Calculated properties

Q: What does HSE06 give for rhombohedral Mg$_5$Hg$_2$Se$_3$Te$_4$ (R3m)?
A: The calculated minimum vertical band gap is 1.249 eV.